Calculated properties

[r2SCAN] orthorhombic TaMoPt2Al4 (Pmmm, orthorhombic): volume = 15.2 Å3/atom
[r²SCAN+rVV10] monoclinic Sb4Te4SeS (P2/m, monoclinic): volume = 30.4 Å3/atom